{"formula": "Sr2GaTaO6", "sg": "No. 87", "xc": "DFT-PBEsol", "ΔHf [eV per atom]": -2.86}